Q: What does HSE06 hybrid DFT give for CrP2O7 in P21?
A: The computed minimum vertical gap between the valence and conduction bands is 2.10 eV.

Task: estimate the r²SCANh result for MgBeTe2 in I-42d.
Answer: computed minimum vertical gap between the valence and conduction bands 3.02 eV, computed E_gap with SO coupling 2.76 eV, crystal density 4.34 g/cc and formation energy with respect to competing phases 39 meV atom⁻¹

Q: What does HSE06 hybrid DFT give for orthorhombic MgLiNaCl₄ in #74?
A: The computed minimum vertical gap between the valence and conduction bands is 6.49 eV, the crystal density is 2.02 g/cc and the formation energy with respect to competing phases is 31 meV atom⁻¹.

Q: What does HSE06 hybrid DFT give for tetragonal AgBaSeF in #129?
A: The computed minimum vertical gap between the valence and conduction bands is 2.24 eV, the crystal density is 6.30 g/cc and the formation energy with respect to competing phases is -39 meV atom⁻¹.